Calculated properties

Formula & Space group & Method & Colour CIELAB (L*) & Colour CIELAB (a*) & Colour CIELAB (b*) & Colour CIELAB (C*) \\
\hline
SrCaPtGa & Amm2 & DFT-r2SCAN & 75 & 2 & 3 & 4 \\
Ca3 Li2 N6 & Pmma & DFT-r2SCAN & 75 & 1 & 18 & 18 \\